First-principles data

Q: What does DFT (r2SCAN) give for an O atom (bonded to 2 In and 2 Zn; 3.48 Å from the defect) at an O vacancy (charge +2; the missing O was bonded to 2 In, 1 Ga and 1 Zn; nearest metals In at 2.3 Å, In at 2.3 Å, Zn at 2.5 Å, Ga at 2.9 Å and Ga at 3.2 Å) in non-crystalline InGaZnO<sub>4</sub> (remark: such values missed their lab check; a learned potential made the glass; the sign means little, as η is near 1)?
A: The quadrupole coupling C_Q of ¹⁷O is 1.58 MHz and the field-gradient asymmetry η is 0.91.

Task: estimate the LAK on r2SCAN geometries result for an O atom (bonded to 3 In; 3.17 Å from the defect) at an O vacancy holding one H (charge +1; as H on metal; the missing O was bonded to 2 In and 1 Ga; nearest metals In at 2.0 Å, In at 2.4 Å, Ga at 2.4 Å, Ga at 3.2 Å and Zn at 3.5 Å) in a-InGaZnO (In:Ga:Zn = 3:1:2) (remark: such values missed their lab check; a learned potential made the glass).
Answer: quadrupole coupling C_Q of ¹⁷O 5.56 MHz

Task: estimate the HSE06 on r2SCAN geometries result for an O atom (bonded to 2 Ga and 1 Zn; to 2 Ga and 2 Zn without the defect; 3.69 Å from the defect) at an O vacancy holding one H (charge +1; as H on metal; the missing O was bonded to 2 Ga and 1 Zn; nearest metals Ga at 1.8 Å, Zn at 1.9 Å, Zn at 2.5 Å, Ga at 3.2 Å and Zn at 3.6 Å) in amorphous Ga-Zn oxide (Ga:Zn = 1:2) (remark: such values missed their lab check; a learned potential made the glass; includes a lasting rearrangement of the glass).
Answer: quadrupole coupling C_Q of ¹⁷O 3.13 MHz

Q: What does LAK on r2SCAN geometries give for an O atom (bonded to 1 In, 1 Ga and 1 Zn at 1.83 to 2.05 Å) in a-InGaZnO (In:Ga:Zn = 1:3:2) (pristine, quenched model 1) (remark: such values missed their lab check; a learned potential made the glass)?
A: The quadrupole coupling C_Q of ¹⁷O is 5.01 MHz.

Q: What does DFT (r2SCAN) give for an O atom (bonded to 2 In, 1 Ga and 1 Zn at 1.94 to 2.18 Å) in a-InGaZnO (In:Ga:Zn = 3:2:1) (pristine, quenched model 1) (remark: such values missed their lab check; a learned potential made the glass)?
A: The quadrupole coupling C_Q of ¹⁷O is -2.56 MHz and the field-gradient asymmetry η is 0.47.

Task: estimate the HSE06 on r2SCAN geometries result for an O atom (bonded to 2 In and 1 Ga; 2.96 Å from the defect) at an O vacancy holding one H (charge -1; as H on metal; the missing O was bonded to 4 In; nearest metals In at 1.9 Å, In at 2.4 Å, In at 2.7 Å, In at 2.9 Å and In at 3.5 Å) in a-InGaZnO (In:Ga:Zn = 2:1:1) (remark: such values missed their lab check; a learned potential made the glass; it may ionize in a larger cell; metals trap two of the electrons, and in HSE06 such forms are almost never as stable as charge +1).
Answer: quadrupole coupling C_Q of ¹⁷O 6.09 MHz

Q: What does HSE06 on r2SCAN geometries give for an O atom (bonded to 3 Zn at 1.90 to 1.98 Å) in amorphous In-Ga-Zn oxide (In:Ga:Zn = 5:1:6) (defect-free, quenched sample 3) (remark: such values missed their lab check; a learned potential made the glass)?
A: The quadrupole coupling C_Q of ¹⁷O is 2.60 MHz.

Q: What does DFT (r2SCAN) give for an O atom (bonded to 2 In and 1 Ga; 3.24 Å from the defect) at interstitial H (charge -1; as H on metal; nearest metals Ga at 1.8 Å, In at 2.0 Å, In at 2.7 Å, In at 3.1 Å and In at 3.4 Å) in amorphous InGaO_x (In/Ga = 1/1) (remark: such values missed their lab check; a learned potential made the glass; usually not the lowest form at this charge; includes a lasting rearrangement of the glass)?
A: The quadrupole coupling C_Q of ¹⁷O is 5.28 MHz and the field-gradient asymmetry η is 0.31.

Task: estimate the DFT (r2SCAN) result for an O atom (bonded to 1 In, 1 Ga and 2 Zn; 3.74 Å from the defect) at an O vacancy holding two H (charge 0; as two H on metals; the missing O was bonded to 1 In and 2 Ga; nearest metals Ga at 1.8 Å, In at 2.1 Å, Ga at 2.5 Å, Zn at 3.3 Å and Ga at 3.4 Å) in amorphous In-Ga-Zn oxide (In:Ga:Zn = 2:3:1) (remark: such values missed their lab check; a learned potential made the glass).
Answer: quadrupole coupling C_Q of ¹⁷O 2.56 MHz and field-gradient asymmetry η 0.70

Q: What does HSE06 on r2SCAN geometries give for an O atom (bonded to 1 In and 2 Ga; 3.76 Å from the defect) at interstitial H (charge -1; as H on metal; nearest metals Zn at 1.8 Å, In at 1.9 Å, Zn at 3.0 Å, Zn at 3.1 Å and In at 3.2 Å) in a-InGaZnO (In:Ga:Zn = 4:2:3) (remark: such values missed their lab check; a learned potential made the glass; usually not the lowest form at this charge)?
A: The quadrupole coupling C_Q of ¹⁷O is 5.65 MHz.

Task: estimate the HSE06 on r2SCAN geometries result for an O atom (bonded to 3 Ga at 1.87 to 1.92 Å) in a-InGaZnO (In:Ga:Zn = 1:1:4) (pristine, quenched model 3) (remark: such values missed their lab check; a learned potential made the glass).
Answer: quadrupole coupling C_Q of ¹⁷O 5.51 MHz

Task: estimate the DFT (r2SCAN) result for an O atom (bonded to 3 Ga; 2.57 Å from the defect) at an O vacancy holding one H (charge +1; as H on metal; the missing O was bonded to 3 Ga; nearest metals Ga at 1.8 Å, Ga at 1.9 Å, Ga at 2.4 Å, Ga at 3.3 Å and Ga at 3.6 Å) in non-crystalline Ga<sub>2</sub>O<sub>3</sub> (remark: such values missed their lab check; a learned potential made the glass).
Answer: quadrupole coupling C_Q of ¹⁷O 4.43 MHz and field-gradient asymmetry η 0.09

Task: estimate the DFT (r2SCAN) result for an O atom (bonded to 1 In, 1 Ga and 2 Zn; 3.79 Å from the defect) at an O vacancy holding one H (charge -1; as H on metal; the missing O was bonded to 2 In and 2 Zn; nearest metals Zn at 1.6 Å, In at 1.9 Å, Zn at 2.3 Å, In at 2.8 Å and Zn at 3.5 Å) in a-InGaZnO (In:Ga:Zn = 1:1:2) (remark: such values missed their lab check; a learned potential made the glass; metals trap two of the electrons, and in HSE06 such forms are almost never as stable as charge +1).
Answer: quadrupole coupling C_Q of ¹⁷O 3.59 MHz and field-gradient asymmetry η 0.85

Q: What does DFT (r2SCAN) give for an O atom (bonded to 2 In and 2 Zn; 3.45 Å from the defect) at interstitial H (charge +1; as a hydroxyl; nearest metals In at 2.3 Å, In at 2.5 Å, In at 2.6 Å, Ga at 2.6 Å and In at 3.2 Å) in a-InGaZnO (In:Ga:Zn = 5:1:3) (remark: such values missed their lab check; a learned potential made the glass)?
A: The quadrupole coupling C_Q of ¹⁷O is -2.01 MHz and the field-gradient asymmetry η is 0.79.

Task: estimate the LAK on r2SCAN geometries result for an O atom (bonded to 3 In and 1 Ga; 2.46 Å from the defect) at an O vacancy holding one H (charge -1; as H on metal; the missing O was bonded to 4 In; nearest metals Ga at 1.7 Å, In at 1.7 Å, In at 1.8 Å, In at 3.2 Å and Zn at 3.6 Å) in a-InGaZnO (In:Ga:Zn = 4:1:1) (remark: such values missed their lab check; a learned potential made the glass; it may ionize in a larger cell; metals trap two of the electrons, and in HSE06 such forms are almost never as stable as charge +1).
Answer: quadrupole coupling C_Q of ¹⁷O 4.24 MHz

Q: What does HSE06 on r2SCAN geometries give for an O atom (bonded to 3 Ga; 3.52 Å from the defect) at an O vacancy (charge 0; the missing O was bonded to 1 In, 2 Ga and 1 Zn; nearest metals Ga at 1.6 Å, In at 1.7 Å, Ga at 2.1 Å, Zn at 2.5 Å and Zn at 3.6 Å) in amorphous In-Ga-Zn oxide (In:Ga:Zn = 1:2:1) (remark: such values missed their lab check; a learned potential made the glass)?
A: The quadrupole coupling C_Q of ¹⁷O is 5.76 MHz.

Task: estimate the HSE06 on r2SCAN geometries result for an O atom (bonded to 1 In and 3 Zn; 3.27 Å from the defect) at an O vacancy holding one H (charge -1; as H on metal; the missing O was bonded to 1 In and 3 Zn; nearest metals Zn at 1.5 Å, Zn at 2.0 Å, Zn at 2.1 Å, In at 2.1 Å and In at 3.5 Å) in amorphous InZnO_x (In/Zn = 1/3) (remark: such values missed their lab check; a learned potential made the glass; it may ionize in a larger cell; metals trap two of the electrons, and in HSE06 such forms are almost never as stable as charge +1).
Answer: quadrupole coupling C_Q of ¹⁷O 3.02 MHz

Task: estimate the LAK on r2SCAN geometries result for an O atom (bonded to 4 In; to 3 In without the defect; 3.51 Å from the defect) at interstitial H (charge -1; as a hydroxyl; nearest metals In at 2.7 Å, In at 2.9 Å, In at 2.9 Å, In at 3.0 Å and In at 3.2 Å) in non-crystalline In<sub>2</sub>O<sub>3</sub> (remark: such values missed their lab check; a learned potential made the glass; the structure isn't a minimum in HSE06; it may ionize in a larger cell; metals trap two of the electrons, and in HSE06 such forms are almost never as stable as charge +1; includes a lasting rearrangement of the glass).
Answer: quadrupole coupling C_Q of ¹⁷O -2.87 MHz

Q: What does r2SCAN with semicore states give for an O atom (bonded to 1 In and 2 Ga at 1.84 to 2.23 Å) in amorphous InGaO_x (In/Ga = 2/1) (pristine, quenched model 2) (remark: such values missed their lab check; a learned potential made the glass)?
A: The quadrupole coupling C_Q of ¹⁷O is 6.04 MHz.

Task: estimate the DFT (r2SCAN) result for an O atom (bonded to 2 In and 2 Zn; 2.74 Å from the defect) at an O vacancy holding one H (charge +1; as H on metal; the missing O was bonded to 3 In and 1 Zn; nearest metals Zn at 2.1 Å, In at 2.1 Å, In at 2.6 Å, In at 3.1 Å and In at 3.2 Å) in amorphous In-Zn oxide (In:Zn = 1:2) (remark: such values missed their lab check; a learned potential made the glass).
Answer: quadrupole coupling C_Q of ¹⁷O 2.46 MHz and field-gradient asymmetry η 0.39

Task: estimate the DFT (r2SCAN) result for an O atom (bonded to 1 In and 3 Zn; 3.82 Å from the defect) at interstitial H (charge +1; as a hydroxyl; nearest metals Zn at 2.2 Å, Zn at 2.4 Å, Zn at 2.5 Å, In at 2.6 Å and In at 2.7 Å) in amorphous InZnO_x (In/Zn = 1/1) (remark: such values missed their lab check; a learned potential made the glass; includes a lasting rearrangement of the glass).
Answer: quadrupole coupling C_Q of ¹⁷O 2.99 MHz and field-gradient asymmetry η 0.05

Q: What does r2SCAN with semicore states give for an O atom (bonded to 2 Ga and 1 Zn at 1.81 to 1.94 Å) (the higher in coupling of 2 such) in amorphous GaZnO_x (Ga/Zn = 5/1) (pristine, quenched model 1) (remark: such values missed their lab check; a learned potential made the glass)?
A: The quadrupole coupling C_Q of ¹⁷O is 5.44 MHz.

Q: What does r2SCAN with semicore states give for an O atom (bonded to 2 Ga and 1 Zn at 1.83 to 2.02 Å) in a-InGaZnO (In:Ga:Zn = 2:2:1) (pristine, quenched model 1) (remark: such values missed their lab check; a learned potential made the glass)?
A: The quadrupole coupling C_Q of ¹⁷O is 4.59 MHz.